crystal  space group  system  theory  remark  defect formation enthalpy ΔH_f [eV]
Cu₂Ta₃  I4/mmm  neutral V_Ta defect (9-fold site), 25-atom cell, Cu-rich  r²SCAN  -  2.89
Nb₄O₁₂Sr₃  Im3̄  neutral V_Nb defect, 38-atom cell, from the pure elements  r2SCAN+SOC  doubtful: it includes the strain energy of another functional's geometry  7.36
GeMgO₈P₂  C2/m  neutral Mg_Ge defect, 48-atom cell, from the pure elements  PET-OMat-S (machine-learned potential)  -  0.38
B₂CaPt₆  P3̄1m  neutral V_B defect, 27-atom cell, from the pure elements  PET-MAD-S 1.6 (machine-learned potential)  -  2.29